1. low-density a-InGaZnO4 model with ρ = 5.53 g·cm⁻³, Zn atom (bonded to 4 O at 1.88 to 2.11 Å), quenched sample no. 5, free of defects: r²SCAN (remark: such values missed their lab check; a learned potential made the glass) quadrupole coupling C_Q of ⁶⁷Zn -28.4 MHz, field-gradient asymmetry η 0.58